Within r2SCAN+rVV10//rev-vdW-DF2, adsorbed Si2Cl6 on Si-terminated CoSi2(111) carrying 8.1 pre-adsorbed Cl per nm² (slab area 1.12 × 10⁻¹⁴ cm² per cell) (remark: the same calculation in rev-vdW-DF2 missed its lab check on clean surfaces; the surface itself rearranges) is found to have an adsorption energy E_ads (negative = bound) of -0.38 eV and an adsorption energy difference from the bare surface (positive if weaker) of 0.13 eV.

Within RPBE//rev-vdW-DF2, HBr adsorbed on Si-terminated NbSi2(10-12) precovered with 6.5 Br per nm² (1.53 nm² cell) (remark: the same calculation in rev-vdW-DF2 missed its lab check on clean surfaces; the surface itself rearranges) is found to have an adsorption energy E_ads (negative = bound) of 0.04 eV and an adsorption energy difference from the bare surface (positive if weaker) of 0.00 eV.

Within RPBE//rev-vdW-DF2, Hacac on Ir(100) (Hacac: acetylacetone (enol)) (remark: the same calculation in rev-vdW-DF2 missed its lab check) is found to have an adsorption energy E_ads (negative = bound) of -0.37 eV and an E_form (ref. CH4(g), H2O(g), H2(g)) of 5.74 eV.

GeH4 adsorbed on Ge(100)-(2×1), with one OH and one H on each dimer, and every OH on the same side of the row (coverage 0.78 per nm², intact) was studied in r2SCAN+rVV10 (remark: not checked against measurements), where its adsorption energy (negative if bound) equals -0.29 eV.